{"compound": "AgY2Mg", "space_group": "P4/mmm, tetragonal", "system": "(110)-oriented surface, 10.4 Å slab", "method": "HISS", "remark": "doubtful: it includes the strain energy of another functional's geometry", "surface energy γ [J m⁻²]": 1.06}
{"compound": "Ce2LiO3H", "space_group": "Immm, orthorhombic", "system": "(100)-oriented surface, 3.4 Å slab", "method": "SevenNet-0 (machine-learned potential)", "surface energy γ [J m⁻²]": 0.64}
{"compound": "InScTe3", "space_group": "Cmc21, orthorhombic", "system": "freestanding sheet, 1 ML", "method": "r2SCAN+rVV10", "valence band maximum below the vacuum level [eV]": 5.45}
{"compound": "SnAuPd3", "space_group": "C2/c, monoclinic", "system": "(001)-oriented surface, 6.9 Å slab", "method": "r²SCAN", "average nearest-neighbour interatomic distance [angstrom]": 2.738, "slab thickness between the outermost nuclei [angstrom]": 4.806, "min. internuclear distance [angstrom]": 2.692}
{"compound": "ZnNiRhTa", "space_group": "I-4m2, tetragonal", "method": "HSE06", "density of states within about 0.2 eV of the Fermi energy [states/eV per atom]": 0.108}
{"compound": "Ni2Pd4Fe3", "space_group": "C2/m, monoclinic", "method": "PBEsol", "net spin moment [Bohr magnetons per atom]": 1.25}
{"compound": "In4CuAg", "space_group": "Cccm, orthorhombic", "system": "neutral In(Ag) center, 36-site supercell", "method": "r²SCAN", "average outward breathing displacement of the defect's nearest neighbours [angstrom]": 0.087, "largest displacement of a host atom [angstrom]": 0.125}
{"compound": "AgCN4H4", "space_group": "P-1, triclinic", "system": "Pt(Ag) center, 1 out of 4", "method": "PBEsol", "remark": "doubtful: it includes the strain energy of another functional's geometry", "substitutional energy [eV]": 1.48}
{"compound": "Cd3S2Se", "space_group": "P63mc, hexagonal", "system": "(10-10)-oriented surface, 7.3 Å slab", "method": "HSE06", "average nearest-neighbour interatomic distance [angstrom]": 2.504, "slab thickness between the outermost nuclei [angstrom]": 5.516, "min. internuclear distance [angstrom]": 2.425}
{"compound": "Al3Ir", "space_group": "P42/mnm, tetragonal", "system": "(100)-oriented surface, 16.3 Å slab", "method": "r²SCAN", "average nearest-neighbour interatomic distance [angstrom]": 2.439, "slab thickness between the outermost nuclei [angstrom]": 14.82, "min. internuclear distance [angstrom]": 2.362}
{"compound": "Al8Ag4Y", "space_group": "C2/m, monoclinic", "system": "neutral V(Ag) center, 26-site supercell", "method": "PBEsol", "density of states within about 0.4 eV of the Fermi energy [states/eV per atom]": 0.315}
{"compound": "BiCuBaSe3", "space_group": "P21/m, monoclinic", "system": "(010)-oriented surface, 8.3 Å slab", "method": "AM05", "EA [eV]": 2.94}
{"compound": "B11 TiAu", "space_group": "P4/nmm", "system": "Sn substituting for Ti, 1 in 16", "method": "GAM", "remark": "doubtful: it includes the strain energy of another functional's geometry", "substitutional energy [eV]": 0.06}
{"compound": "AlHgZnBaGe", "space_group": "C2, monoclinic", "method": "SG4", "density of states within about 0.4 eV of the Fermi energy [states/eV per atom]": 0.334}
{"compound": "ZrBaP2", "space_group": "R-3m, rhombohedral", "system": "(11-20)-oriented surface, 9.8 Å slab", "method": "TM", "density of states within about 0.2 eV of the Fermi energy [states/eV per atom]": 0.272}
{"compound": "ordered VSe1.75S0.25", "space_group": "P3m1, trigonal", "method": "PBEsol+DMFT", "largest local d moment surviving at long times in the paramagnet [μB]": 0.852, "largest unscreened (instantaneous) d-shell local moment [μB]": 1.977, "quasiparticle mass enhancement factor m*/mb": 1.820}
{"compound": "BaIrGe", "space_group": "P213", "method": "vdW-DF2", "calculated VBM–CBM gap [eV]": 0.00}
{"compound": "MgBaAsF", "system": "slab cut parallel to the (100) plane, slab thickness of about 11 Å, indexed in the ordered cell, As atoms nearest the surface replaced with P", "method": "HSE06", "EA [eV]": 2.04}
{"compound": "ordered Mg0.2Zn0.8Sc", "space_group": "P4/mmm, tetragonal", "method": "vdW-DF-cx", "density of states within about 0.2 eV of the Fermi energy [states/eV per atom]": 1.002}
{"compound": "Sn3YLa4", "space_group": "I4/mcm, tetragonal", "system": "(101)-oriented surface, 13.9 Å slab", "method": "HSE06", "remark": "doubtful: it includes the strain energy of another functional's geometry", "surface energy γ [J m⁻²]": 0.90}
{"compound": "PtIn2", "space_group": "Fm-3m", "system": "Sc substituting for In, 1 in 16", "method": "r2SCAN+SOC", "density of states within about 0.4 eV of the Fermi energy [states/eV per atom]": 0.425}
{"compound": "Zn2SrK2S4", "space_group": "C2/m, monoclinic", "system": "(010)-oriented surface, 8.0 Å slab", "method": "PBEsol", "surface energy γ [J m⁻²]": 0.59}
{"compound": "In2Zn3Ge3N8", "space_group": "Cmm2, orthorhombic", "system": "neutral V(In) center (site 1 of 2), 32-atom supercell, referenced to the pure elements", "method": "SevenNet-l3i5 (machine-learned potential)", "remark": "doubtful: the cell, or its vacuum, may be too small for this result", "formation energy [eV]": 1.76}
{"compound": "YHBrI", "space_group": "R3m", "system": "sheet, 1 layer", "method": "TASK", "remark": "doubtful", "EA [eV]": 2.18}
{"compound": "HfCl2Br2", "space_group": "P2/c, monoclinic", "system": "La(Hf) center, 1 out of 6", "method": "rVV10", "substitutional energy [eV]": 0.12}
{"compound": "β-iron disilicide", "method": "PBEsol", "calculated widest DOS gap near the Fermi level EF [eV]": 0.745, "calculated E_LUMO − E_HOMO [eV]": 0.745, "measured": "band gap 0.87 eV (β, pseudo-direct, approximate)"}
{"compound": "Zr3N2S", "space_group": "P63/mmc, hexagonal", "system": "Br(S) center, 1 out of 6", "method": "LDA", "remark": "doubtful: it includes the strain energy of another functional's geometry", "substitutional energy [eV]": 1.98}
{"compound": "Mo2W4NbTa", "space_group": "P-4m2, tetragonal", "method": "SCAN", "density of states within about 0.4 eV of the Fermi energy [states/eV per atom]": 0.409}
{"compound": "AcCN2F", "space_group": "P21/m, monoclinic", "system": "(010)-oriented surface, 12.3 Å slab", "method": "HSE06", "EA [eV]": 0.96}
{"compound": "AlInTe3", "space_group": "P21/c, monoclinic", "system": "(100)-oriented surface, 12.4 Å slab", "method": "mBEEF", "remark": "doubtful: it includes the strain energy of another functional's geometry", "surface energy γ [J m⁻²]": 0.09}
{"compound": "AlZnAuSc", "space_group": "F-43m, cubic", "system": "(110)-oriented surface, 11.4 Å slab", "method": "optB88-vdW", "density of states within about 0.2 eV of the Fermi energy [states/eV per atom]": 0.425}
{"compound": "AgIn5", "system": "(010) film, about 13 Å thick, with Ga for the outermost In", "method": "MS0", "electron work function [eV]": 4.48}